First-principles data

InGaZnO4 (P2/m), vacancy of Ga next to interstitial H, with its cations ordered, in its lowest form at each charge
functional: DD-r²SCAN
remark: not checked against measurements
lowest principal value of the elastic dipole tensor for q = -2, E_F = E_VBM (positive = expansive): -3.7 eV
median eigenvalue of P_ij for q = -2 and E_F = E_v (positive = lattice expansion): 4.3 eV
maximum principal elastic dipole, charge -2, E_F − E_VBM = 0 (positive for expansion): 8.6 eV

monoclinic ZrO2 (P21/c), Fe on Zr's site, in its lowest form at each charge
functional: HSE06
remark: the spin is unsure; the supercell may bias an open shell's anisotropy; not checked against measurements
lowest eigenvalue of the elastic dipole tensor in charge state 0 (positive for lattice expansion): -11.2 eV
intermediate principal elastic dipole component, charge 0 (sign convention: positive = expansive): -3.7 eV
elastic dipole tensor, max. principal value (q = 0, > 0 for expansion): 0.7 eV

orthorhombic hafnium oxide (Pca2₁), Hᵢ-Si_Hf, most stable configuration of each charge state
functional: DD-r²SCAN
remark: not checked against measurements
lowest principal value of the elastic dipole tensor for q = +1, E_F = E_VBM (positive = expansive): -14.9 eV
median eigenvalue of P_ij for q = +1 and E_F = E_v (positive = lattice expansion): -4.3 eV
maximum principal elastic dipole, charge +1, E_F − E_VBM = 0 (positive for expansion): 10.0 eV

orthorhombic disilicon dinitride oxide (Cmc2₁), point defect Zn_Si, most stable configuration of each charge state
functional: DD-r²SCAN
remark: the supercell may bias an open shell's anisotropy; not checked against measurements
lowest eigenvalue of the elastic dipole tensor in charge state 0 (positive for lattice expansion): 4.5 eV
intermediate principal elastic dipole component, charge 0 (sign convention: positive = expansive): 10.2 eV
elastic dipole tensor, max. principal value (q = 0, > 0 for expansion): 11.5 eV

diamond cubic silicon (Fd3̄m), V_Si-N_Si, most stable configuration of each charge state
functional: DD-r²SCAN
lowest principal value of the elastic dipole tensor for q = +1, E_F = E_VBM (positive = expansive): -26.6 eV
median eigenvalue of P_ij for q = +1 and E_F = E_v (positive = lattice expansion): -26.6 eV
maximum principal elastic dipole, charge +1, E_F − E_VBM = 0 (positive for expansion): 1.3 eV

wurtzite aluminum nitride (P6₃mc), point defect V_N, most stable configuration of each charge state
functional: r²SCAN
remark: not checked against measurements
lowest principal value of the elastic dipole tensor for q = +1, E_F = E_VBM (positive = expansive): -3.5 eV
median eigenvalue of P_ij for q = +1 and E_F = E_v (positive = lattice expansion): -3.5 eV
maximum principal elastic dipole, charge +1, E_F − E_VBM = 0 (positive for expansion): 5.0 eV

HfZrO4 (Pc), C on O's site, an ordered alloy, in its lowest form at each charge
functional: DD-r²SCAN
remark: the supercell may bias an open shell's anisotropy; not checked against measurements
lowest principal value of the elastic dipole tensor for q = +3, E_F = E_VBM (positive = expansive): 5.5 eV
median eigenvalue of P_ij for q = +3 and E_F = E_v (positive = lattice expansion): 8.3 eV
maximum principal elastic dipole, charge +3, E_F − E_VBM = 0 (positive for expansion): 15.5 eV

bixbyite indium oxide (Ia3̄), Hᵢ-Al_In, most stable configuration of each charge state
functional: HSE06
remark: not checked against measurements
lowest principal value of the elastic dipole tensor for q = +1, E_F = E_VBM (positive = expansive): -10.5 eV
median eigenvalue of P_ij for q = +1 and E_F = E_v (positive = lattice expansion): -8.9 eV
maximum principal elastic dipole, charge +1, E_F − E_VBM = 0 (positive for expansion): -6.4 eV

zinc-blende SiGe, point defect V_Ge, chemically ordered alloy, most stable configuration at every charge state
functional: DD-r²SCAN
remark: the same atoms are lower as another defect; the spin is unsure; not checked against measurements
lowest eigenvalue of the elastic dipole tensor in charge state 0 (positive for lattice expansion): -18.9 eV
intermediate principal elastic dipole component, charge 0 (sign convention: positive = expansive): -18.9 eV
elastic dipole tensor, max. principal value (q = 0, > 0 for expansion): 0.4 eV

theta-alumina, V_O-F_O, most stable configuration of each charge state
functional: HSE06
remark: the supercell may bias an open shell's anisotropy; not checked against measurements
lowest eigenvalue of the elastic dipole tensor in charge state 0 (positive for lattice expansion): -4.9 eV
intermediate principal elastic dipole component, charge 0 (sign convention: positive = expansive): 3.4 eV
elastic dipole tensor, max. principal value (q = 0, > 0 for expansion): 6.5 eV

beta-silicon nitride, point defect N_Si, most stable configuration of each charge state
functional: DD-r²SCAN
remark: not checked against measurements
lowest principal value of the elastic dipole tensor for q = +1, E_F = E_VBM (positive = expansive): -19.9 eV
median eigenvalue of P_ij for q = +1 and E_F = E_v (positive = lattice expansion): -19.7 eV
maximum principal elastic dipole, charge +1, E_F − E_VBM = 0 (positive for expansion): -16.4 eV

3C-SiC (F-43m), O on C's site next to O on C's site, in its lowest form at each charge
functional: HSE06
remark: the pair may not be bound; not checked against measurements
lowest principal value of the elastic dipole tensor for q = +4, E_F = E_VBM (positive = expansive): -3.2 eV
median eigenvalue of P_ij for q = +4 and E_F = E_v (positive = lattice expansion): -2.1 eV
maximum principal elastic dipole, charge +4, E_F − E_VBM = 0 (positive for expansion): 2.0 eV

alpha-quartz SiO2 (P3221), As on O's site, in its lowest form at each charge
functional: r²SCAN
remark: the spin is unsure; not checked against measurements
lowest principal value of the elastic dipole tensor for q = +1, E_F = E_VBM (positive = expansive): -2.2 eV
median eigenvalue of P_ij for q = +1 and E_F = E_v (positive = lattice expansion): 5.9 eV
maximum principal elastic dipole, charge +1, E_F − E_VBM = 0 (positive for expansion): 11.8 eV

wurtzite GaN (P63mc), vacancy of N, in its lowest form at each charge
functional: r²SCAN
remark: not checked against measurements
lowest principal value of the elastic dipole tensor for q = +1, E_F = E_VBM (positive = expansive): -2.5 eV
median eigenvalue of P_ij for q = +1 and E_F = E_v (positive = lattice expansion): -0.2 eV
maximum principal elastic dipole, charge +1, E_F − E_VBM = 0 (positive for expansion): -0.2 eV

cubic carbon (Fd3̄m), point defect Cd_C, most stable configuration of each charge state
functional: DD-r²SCAN
lowest principal value of the elastic dipole tensor for q = -1, E_F = E_VBM (positive = expansive): 37.1 eV
median eigenvalue of P_ij for q = -1 and E_F = E_v (positive = lattice expansion): 50.0 eV
maximum principal elastic dipole, charge -1, E_F − E_VBM = 0 (positive for expansion): 50.0 eV

rutile germanium dioxide, point defect Zn_Ge, most stable configuration of each charge state
functional: DD-r²SCAN
remark: not checked against measurements
lowest principal value of the elastic dipole tensor for q = -2, E_F = E_VBM (positive = expansive): 8.4 eV
median eigenvalue of P_ij for q = -2 and E_F = E_v (positive = lattice expansion): 14.7 eV
maximum principal elastic dipole, charge -2, E_F − E_VBM = 0 (positive for expansion): 17.4 eV

MnP-type nickel monosilicide (Pnma), V_Ni-Sn_Ni, most stable configuration on the diffusion path
functional: r²SCAN
remark: a rival form or path lies close; not checked against measurements
algebraically smallest eigenvalue of P_ij, the elastic dipole tensor (positive if the crystal expands): 7.6 eV
intermediate eigenvalue of the elastic dipole tensor (positive for lattice expansion): 12.1 eV
largest eigenvalue of the defect force-dipole tensor (positive when the defect expands the lattice): 14.9 eV

cubic calcium fluoride (Fm3̄m), point defect O_F, most stable configuration of each charge state
functional: DD-r²SCAN
remark: a doubtful state; not checked against measurements
lowest principal value of the elastic dipole tensor for q = +1, E_F = E_VBM (positive = expansive): 0.4 eV
median eigenvalue of P_ij for q = +1 and E_F = E_v (positive = lattice expansion): 4.2 eV
maximum principal elastic dipole, charge +1, E_F − E_VBM = 0 (positive for expansion): 7.6 eV

β-gallium oxide, N_O-F_O, most stable configuration of each charge state
functional: HSE06
remark: the pair may not be bound; not checked against measurements
lowest principal value of the elastic dipole tensor for q = +2, E_F = E_VBM (positive = expansive): -4.5 eV
median eigenvalue of P_ij for q = +2 and E_F = E_v (positive = lattice expansion): 9.0 eV
maximum principal elastic dipole, charge +2, E_F − E_VBM = 0 (positive for expansion): 10.9 eV

cubic yttrium oxide, point defect Clᵢ, most stable configuration on the diffusion path
functional: PBEsol
remark: a rival form or path lies close; not checked against measurements
lowest principal value of the elastic dipole tensor for q = -1, E_F = E_VBM (positive = expansive): 7.8 eV
median eigenvalue of P_ij for q = -1 and E_F = E_v (positive = lattice expansion): 15.4 eV
maximum principal elastic dipole, charge -1, E_F − E_VBM = 0 (positive for expansion): 25.1 eV

θ-TaN (P-6m2), Cl on N's site
functional: r²SCAN
remark: not checked against measurements
algebraically smallest eigenvalue of P_ij, the elastic dipole tensor (positive if the crystal expands): 18.4 eV
intermediate eigenvalue of the elastic dipole tensor (positive for lattice expansion): 18.4 eV
largest eigenvalue of the defect force-dipole tensor (positive when the defect expands the lattice): 21.7 eV

rock-salt magnesium oxide, F_O-F_O, most stable configuration of each charge state
functional: r²SCAN
remark: not checked against measurements
lowest eigenvalue of the elastic dipole tensor in charge state 0 (positive for lattice expansion): 13.1 eV
intermediate principal elastic dipole component, charge 0 (sign convention: positive = expansive): 14.6 eV
elastic dipole tensor, max. principal value (q = 0, > 0 for expansion): 21.8 eV